Crystal & Symmetry & System & Functional & Result \\
\hline
L12 NbRu3 & Pm-3m & - & GGA-PBE & electronic density of states near the Fermi level (within about 0.2 eV) 1.146 states/eV per atom; ⟨vF⟩ 4.772 10⁵ m/s \\
chalcopyrite MgSiN2 & - & ε_[001] = -0.5%, uniaxial & MACE-MPA-0+D3(BJ) (machine-learned potential) & average volume per atom 10.5 A^3/atom \\
rock-salt PbTe & Fm-3m & +1% uniaxial strain along [001] & PET-OMAD-S (machine-learned potential) & energy relative to the unstrained structure 1.103 meV/atom; stress along the uniaxial loading direction (positive for tension) 1.035 GPa \\
LaScY2O6 & P3m1 & - & SevenNet-l3i5 (machine-learned potential) & min. optical phonon freq. at Γ (imag. as negative) 67.56 cm^-1 \\
Zr5Bi3Sb & P6_3/mcm & - & GGA-PBE & ΔHf -0.43 eV per atom \\
Sr2GaAl2Ge & Pmm2 & +1.5% biaxial strain parallel to (100), zero out-of-plane strain & GGA-PBEsol & ⟨dNN⟩ 2.831 Å; minimum first-shell coordination distance d_min of Al 2.502 Å; maximum first-shell bond length around aluminum 2.543 Å \\
MnFePt2Ni4 & Pmmm & - & LDA & electronic density of states near the Fermi level (within about 0.2 eV) 0.991 states/eV per atom; spin polarization around the Fermi energy -9.20 %; highest spin magnetic moment among all atomic sites 3.134 Bohr magnetons \\
ordered MoSSe0.5Te0.5 & P3m1 & (0001) in-plane biaxial strain of -2% & LDA (VWN) & calculated smallest valence-to-conduction band gap at the same k-point 1.146 eV \\
K3NaTe2O6 & P-3 & -3.6% biaxial strain in the (0001) plane, other dimensions held & PBE+D3(BJ) & hole effective mass mh* harmonically averaged over directions 2.002 m0 \\
CoRuCu4 & P4/mmm & - & r²SCAN & calculated energy gap 0.00 eV \\
PbZrO3 & P4mm & (100) in-plane biaxial strain of +3.6% & r²SCAN & conduction-band effective mass 0.35 m0 \\
ordered Hf0.5Zr0.5N & P-6m2 & - & TPSS & electronic density of states near the Fermi level (within about 0.2 eV) 0.268 states/eV per atom \\